SrSi6N8 [Imm2], (010) surface, ending in 2 N over N, from the bulk band edges
functional: hybrid DFT (HSE06)
electron affinity (EA): 2.20 eV

Sb3AsTe6 [P21/m], (10-1) surface, ending in Te over Sb, Te and Sb, from the bulk band edges
functional: r²SCAN+rVV10
electron affinity (EA): 4.44 eV

NaP15 [#2], (001) surface plane, P-terminated, with 2 P, 2 P, P and P beneath, from the bulk band edges
functional: hybrid DFT (HSE06)
electron affinity (EA): 3.81 eV

Cu3V2O9(O2) [#12], (100) surface plane, O-terminated, with 2 O and O beneath, from the bulk band edges
functional: hybrid DFT (HSE06)
electron affinity (EA): 7.00 eV